At the ωB97M-V/C-PCM//B3LYP-D4 level, the aqueous cleavage of the Si-O bond of Si(OSiH3)F2-OSiH3 (a cluster model of SiO2) by water (helped by H2PO4⁻) (3 further explicit waters, etchant at 1 mol/L, associative path) (remark: this method missed its lab check) shows a Gibbs free energy of the reactant complex relative to the separated reactants at 25 °C of 25.7 kJ/mol, a Gibbs free energy of the first transition state (Si-O bond formation) relative to the separated reactants at 25 °C of 38.0 kJ/mol, a Gibbs free energy of the first intermediate (adduct) relative to the separated reactants at 25 °C of 26.5 kJ/mol, a Gibbs free energy change from the separated reactants to the second intermediate, an adduct, at 25 °C of 12.9 kJ/mol, an Int3 adduct free energy vs. free reactants (25 °C) of 33.1 kJ/mol and a ΔG(isolated reactants → Si–O cleavage TS4) at 25 °C of 36.9 kJ/mol.
At the DLPNO-CCSD(T)/CBS//B3LYP-D4 plus ωB97M-V/SMD solvation level, cleavage of the Si–C bond in SiF3-CH3, a molecular model of low-k organosilicate glass, by the HF2⁻ ion in water (no further explicit waters, etchant at 1 mol/L, associative path) (remark: this method missed its lab check; with so few waters the separated reactants lie too high, so the etchant seems too reactive) shows a Gibbs free energy of the reactant complex relative to the separated reactants at 25 °C of 27.9 kJ/mol, a relative Gibbs energy of the intermediate adduct (25 °C, separated reactants taken as zero) of -12.0 kJ/mol, a Gibbs energy of the second transition state relative to the separated reactants (Si-F forms, Si-C breaks and H transfer, 25 °C) of 112.1 kJ/mol and a Gibbs free energy of the product complex relative to the separated reactants at 25 °C of -140.4 kJ/mol.
According to r2SCAN-D4/SMD//B3LYP-D4, the cleavage of the Si-N bond in Si(NH2)(OH)2-NH2 (a Si3N4 model cluster) by aqueous F⁻ (3 further explicit waters, etchant at 1 mol/L, associative path) (remark: this method missed its lab check) has a Gibbs free energy of the reactant complex relative to the separated reactants at 25 °C of 9.4 kJ/mol, a Gibbs free energy of the first transition state (Si-F bond formation) relative to the separated reactants at 25 °C of 52.3 kJ/mol, a Gibbs free energy of the first intermediate (adduct) relative to the separated reactants at 25 °C of 29.7 kJ/mol, a TS2 free energy referenced to the free reactants (H-transfer step, T = 25 °C) of 30.9 kJ/mol, a Gibbs free energy change from the separated reactants to the second intermediate, an adduct, at 25 °C of 19.5 kJ/mol and an Int3 adduct free energy vs. free reactants (25 °C) of 15.2 kJ/mol.
At the ωB97M-V/SMD//B3LYP-D4 level, H2F3⁻ attack on SiH(SiH3)2-H (a cluster representing silicon) with Si–H cleavage in water (3 further explicit waters, etchant at 1 mol/L, associative path) (remark: this method missed its lab check) shows a Gibbs free energy of the reactant complex relative to the separated reactants at 25 °C of 28.8 kJ/mol, a relative Gibbs free energy of TS1 (Si-F bond forming and 2 H transfers, 25 °C, separated reactants set to zero) of 69.8 kJ/mol, a relative Gibbs energy of the intermediate adduct (25 °C, separated reactants taken as zero) of 64.6 kJ/mol, a ΔG(separated reactants → TS2) at 25 °C (2 H transfers with Si–H bond breaking) of 80.4 kJ/mol and a Gibbs free energy of the product complex relative to the separated reactants at 25 °C of -43.6 kJ/mol.